According to r²SCAN+rVV10, Pd6Sc5Te18 [C2/m, No. 12] (treated as non-magnetic) has a volume of 26.6 Å³ per atom.
According to r²SCAN+rVV10, PdGaF7 [Imma] has a volume of 13.0 Å³ per atom.
At the r²SCAN+U level, KSr2Ni2O6 [C2/c, No. 15] shows a volume of 12.8 Å³ per atom.
According to r²SCAN, Cu5AlO4 [P4/mmm] has a volume of 10.8 Å³ per atom.